We ran PBEsol on the point defect Au(Zn) (site 3 of 3) in InZn3ScO6 (R3m) (1 in 9) and found that its net spin magnetic moment per cell is 1 μ_B and its maximum atom-resolved spin moment is 0.400 μ_B.

When the point defect Ti(V) in VScO4 (Cmcm) (1 in 6) is calculated with PBEsol, the net spin magnetic moment per cell is 1 μ_B and the maximum atom-resolved spin moment is 0.183 μ_B.

When the neutral point defect Vac(V) (next to 6 O) in V3MgO4F4 (Pm) (24-atom cell) is calculated with PBEsol, the net spin magnetic moment per cell is 4.998 μ_B and the maximum atom-resolved spin moment is 1.424 μ_B.

When the point defect Si(Al) (11-fold site) in Al4Pt2Cr (C2/m) (1 in 24) is calculated with r2SCAN (remark: doubtful), the net spin magnetic moment per cell is 0.115 μ_B.

We ran rev-vdW-DF2 on the neutral point defect V(Rb) in ordered Rb0.5Li0.5Cl (Cmcm) (48-atom cell) (remark: doubtful: the moment doesn't fit the electron count, so bands are partly filled on this k-mesh) and found that its net spin magnetic moment per cell is 0.865 μ_B and its maximum atom-resolved spin moment is 0.080 μ_B.

We ran WC on the point defect Mn(Si) (site 2 of 4) in 8H-SiC (P63mc) (3.12% Mn) and found that its net spin magnetic moment per cell is 3 μ_B and its maximum atom-resolved spin moment is 2.827 μ_B.

We ran LDA on the neutral point defect V(Rb) (10-fold site) in RbSO2H (C2/m) (40-atom cell) and found that its net spin magnetic moment per cell is 1 μ_B and its maximum atom-resolved spin moment is 0.413 μ_B.

We ran r2SCAN on the point defect Rh(Ti) in half-Heusler PtTiGe (1 in 8) and found that its net spin magnetic moment per cell is 1 μ_B and its maximum atom-resolved spin moment is 0.627 μ_B.

When the point defect P(Ge) in spinel Ni2GeO4 (1 in 8) is calculated with r2SCAN+rVV10, the net spin magnetic moment per cell is 31.07 μ_B and the maximum atom-resolved spin moment is 1.664 μ_B.

When the neutral point defect V(I) (site 3 of 3) in ordered Na0.8Li0.2I (R-3m) (30-atom cell) is calculated with LDA (remark: doubtful: the moment doesn't fit the electron count, so bands are partly filled on this k-mesh), the net spin magnetic moment per cell is 0.875 μ_B and the maximum atom-resolved spin moment is 0.014 μ_B.

We ran MS0 on the point defect Pt(Fe) in Fe4ZnMnO8 (F-43m) (1 in 8) and found that its net spin magnetic moment per cell is 44 μ_B and its maximum atom-resolved spin moment is 4.544 μ_B.

When a neutral O interstitial in Ba6Os2N6O (R-3) (30-atom cell) is calculated with HSE03, the net spin magnetic moment per cell is 4.006 μ_B and the maximum atom-resolved spin moment is 0.425 μ_B.

When the point defect Pb(Na) (site 1 of 2) in TlLiNa2Cl6 (R3) (1 in 6) is calculated with PBEsol, the net spin magnetic moment per cell is 1 μ_B and the maximum atom-resolved spin moment is 0.284 μ_B.

We ran LDA on the point defect In(Cd) in ordered Mg0.5Cd0.5I2 (R-3m) (1 in 4) (remark: doubtful: the moment doesn't fit the electron count, so bands are partly filled on this k-mesh) and found that its net spin magnetic moment per cell is 0.555 μ_B and its maximum atom-resolved spin moment is 0.156 μ_B.

When the point defect Fe(Sb) (next to 3 Se and 3 Te) in Sb2Se2Te (R3m) (1 in 14) is calculated with mBEEF, the net spin magnetic moment per cell is 5.001 μ_B and the maximum atom-resolved spin moment is 3.652 μ_B.

When the neutral point defect V(O) (site 4 of 6) in ordered Mg1.5Cd0.5SnO3 (Pm) (24-atom cell) is calculated with rVV10 (remark: doubtful), the net spin magnetic moment per cell is 0.111 μ_B and the maximum atom-resolved spin moment is 0.006 μ_B.

We ran r2SCAN+rVV10 on Zn substituting for Ge in α-quartz GeO2 (P3121) (1 in 9) and found that its net spin magnetic moment per cell is 2 μ_B and its maximum atom-resolved spin moment is 0.479 μ_B.

When the neutral point defect V(In) (site 3 of 5) in GaIn5P4Sb2 (P3m1) (36-atom cell) is calculated with r2SCAN (remark: doubtful), the net spin magnetic moment per cell is 0.333 μ_B and the maximum atom-resolved spin moment is 0.038 μ_B.

We ran r2SCAN on the point defect Rh(Pb) in galena (PbS) (1 in 16) (remark: doubtful) and found that its net spin magnetic moment per cell is 1 μ_B and its maximum atom-resolved spin moment is 0.604 μ_B.

We ran r2SCAN+D3(BJ) on Zn substituting for Ge in orthorhombic CuGeO3 (Pmma) (1 in 8) (remark: not the ground state) and found that its net spin magnetic moment per cell is 6 μ_B and its maximum atom-resolved spin moment is 0.684 μ_B.

When the neutral point defect Li(i) in VNbI6 (P-31m) (24-atom cell) is calculated with r2SCAN+D3(BJ), the net spin magnetic moment per cell is 4.999 μ_B and the maximum atom-resolved spin moment is 2.582 μ_B.

When the neutral point defect V(Te) in Mn3Si2Te6 (P-31c) (44-atom cell) is calculated with r2SCAN (remark: not the ground state), the net spin magnetic moment per cell is 60 μ_B and the maximum atom-resolved spin moment is 4.627 μ_B.

We ran PBEsol on Ag substituting for Mn in MnZn2WO6 (R3) (1 in 4) (remark: not the ground state) and found that its net spin magnetic moment per cell is 14 μ_B and its maximum atom-resolved spin moment is 3.796 μ_B.

We ran optPBE-vdW on the point defect P(Se) (4-fold site) in Y2CaSe4 (Imma) (1 in 32) and found that its net spin magnetic moment per cell is 1.002 μ_B and its maximum atom-resolved spin moment is 0.273 μ_B.